{"compound": "h-BN", "system": "defect pair of a B-on-N antisite defect and a H interstitial (B_N–Hᵢ), at the measured lattice, charge +1, atom: B with 1 H at 1.29 Å, 2 N at 1.40 Å and 1 B at 1.84 Å, bonded to the defect's own B", "method": "PBEsol ΔSCF on r2SCAN geometries", "remark": "such values missed their lab check, which had only other elements; less sure, as charge may have moved towards the hole", "B 1s core-level shift relative to the perfect crystal [eV]": 1.28}
{"compound": "wurtzite AlN", "space_group": "#186", "system": "defect pair of B at the Al position and S at the N position (B_Al–S_N), charge -1, atom: B with 3 N at 1.68 to 1.69 Å and 2 Al at 2.19 to 2.20 Å, part of the defect", "method": "HSE06 ΔSCF on r2SCAN geometries", "remark": "such values missed their lab check, which had only other elements", "B 1s core-level binding energy shift relative to substitutional B on the Al site in charge state 0 [eV]": -3.22}